DFT results

| Crystal | Case | Functional | Remark | Result |
|---|---|---|---|---|
| In-Ga-Zn oxide (amorphous, 4:2:3 metal atomic ratio) | Zn atom (bonded to 4 O at 1.91 to 2.08 Å), melt-quench model no. 4, without defects | r²SCAN with semicore states | such values missed their lab check; a learned potential made the glass | quadrupole coupling C_Q of ⁶⁷Zn -21.5 MHz |
| methylated amorphous SiO2 (a model of SiOCH), with 2.8 Si-CH3 and 1.4 OH per nm², carrying the product of O-H* + Ru(EtCp)(dmpd) → O-Ru(EtCp)* + Hdmpd | H2 adsorbed, at a gas pressure of 10 Pa, in a 1.45 nm² simulation cell | transition-state theory on optB88-vdW//r²SCAN+rVV10 | not checked against measurements; one patch of a glass that a learned potential made; the precursor's own reaction is doubtful; the slab may have a lower form | log10 of the equilibrium fractional coverage by the intact molecule, ignoring reactions (250 °C) -7.4 |
| the gas-phase ion-pair formation e⁻ + AlBrI2 → AlBrI⁺ + I⁻ + e⁻ | - | B2GP-PLYP-D3(BJ)//ωB97X-D3(BJ) | not checked against measurements | thermochemical threshold energy at 0 K 7.74 eV |
| 1,3-CHD* → cyclo[CH₂CHCHCHCHCH]* + H* on the Mo(110) surface | chd: 1,3-cyclohexadiene | r²SCAN+rVV10//rev-vdW-DF2 | the same calculation in rev-vdW-DF2 missed its lab check | activation barrier from the adsorbed reactant 0.27 eV; energy of the transition state relative to the gas-phase reactant -2.77 eV |
| the gas-phase reaction GaI3 + NH3 → GaI2(NH2) + HI | - | r²SCAN-D4//ωB97M-V | not checked against measurements; the saddle lies below the separated products; the barrier from the reactants' complex may be much higher | activation enthalpy at 298 K (one step, from separated reactants) 55.9 kJ/mol |
| polar orthorhombic (Pca21) HfO2 with Sc on 6.25% of the cation sites and compensating vacancies on 1.56% of the O sites | stress-free, one quasi-random Hf30Sc2O63 cell, single domain, axis 1 the long one and 3 along the polarization as counted from fluorite | DFT (PBEsol) | not checked against measurements | elastic constant C11 378 GPa; elastic constant C22 386 GPa; elastic constant C33 387 GPa; elastic constant C23 130 GPa; elastic constant C13 117 GPa; elastic constant C12 149 GPa |
| single water molecule incorporated molecularly or as two hydroxyl groups in amorphous indium gallium zinc oxide (In:Ga:Zn = 1:2:1) | at a site beside a void where it rests at charge 0 as two hydroxyls, with O bonded to In at 2.12 Å, In at 2.13 Å, and O bonded to Ga at 1.92 Å, Ga at 1.99 Å | DD-PBE0 | a learned potential made the glass; not checked against measurements, and a related check on crystals missed; one site in one model; includes a lasting rearrangement of the glass | energy as two hydroxyls less that as the whole molecule -0.59 eV |
| layered hexagonal phase of GaN with a lutetium cation fraction of 8.33%, constrained to stay flat | 0% biaxial strain relative to the wurtzite phase's (0001) plane, one Ga₄₄Lu₄N₄₈ SQS cell | r²SCAN+rVV10 | - | mean Bader charge of Ga 1.69 e; mean Bader charge of Lu 1.96 e; mean Bader charge of N -1.71 e |